Computed values

We ran r²SCAN on LiHg3 (P63/mmc, hexagonal) and found that its reflectance at 555 nm is 77 % and its contrast of the reflectance between polarisations at 555 nm is 3 points.